Calculated properties

[r²SCAN] Cs₂Cu₃SnF₁₂ in R3̄m, rhombohedral, neutral missing Cu atom, simulation box of 36 atoms (remark: not the ground state; doubtful: the moment doesn't fit the electron count, so bands are partly filled on this k-mesh): net μ_spin per cell = 4.279 μB, largest on-site spin moment = 0.956 μB
[HSE06] Cu₂ZnSnS₄ in I4̄, tetragonal, I substitutional on S, 25% I doping: theoretical largest spacing between adjacent energy levels near the Fermi level = 0.840 eV, theoretical energy separation between the highest filled and lowest empty states = 0.000 eV